With rSCAN, we obtain for ordered NaBr0.75Cl0.25 (space group Pm-3m) a computed VBM–CBM gap of 5.1 eV.